HSE06 hybrid DFT run on PbGe3O8 (Cmmm) finished: computed smallest direct gap = 2.059 eV
GGA-PBE run on orthorhombic Al3GaAu2 (Pmmm), fixed Cu2GaAl3 cell finished: computed band gap = 0.00 eV